Simulation summary

Q: What does HSE06 + Boltzmann transport with a constant mean free path give for NbTe4 (No. 124) (r2SCAN-optimized geometry) (remark: the same calculation in r2SCAN missed its lab check; without dispersion, so weakly bound layers or chains may lie too far apart; so anisotropic that a polycrystal's value can lie far from the mean)?
A: The n_H(295 K) from the magnitude of the mean Hall coefficient is 0.396 ×10²² cm⁻³ and the Hall mobility μ_H at 295 K per nanometer of mean free path is 3.69 cm² V⁻¹ s⁻¹.

Task: estimate the r2SCAN-D4//ωB97X-D3(BJ) result for the gas-phase dissociative ionization e⁻ + WF6(NMe3) → WF5(NMe3) + F⁺ + 2 e⁻ (remark: not checked against measurements).
Answer: thermochemical threshold E_th(0 K) 21.74 eV